Calculated properties

Mo (Im-3m, #229), (100) cleavage with Mn replacing Mo atoms at the fracture plane, Mn areal density 2.52 nm⁻², i.e. 1 per 4 in-plane primitive cells, uncharged cell, interlayer spacing 1.58 Å at the cut by r2SCAN+rVV10 on r2SCAN geometries (remark: the same calculation in r2SCAN missed its lab check; r2SCAN probably overstates the clean faces' magnetism) => change in relaxed work of separation per Mn atom (bulk-to-surface segregation energy, negative if embrittling) -1.33 eV, relative change in relaxed W_sep vs. the pure crystal -7.2 %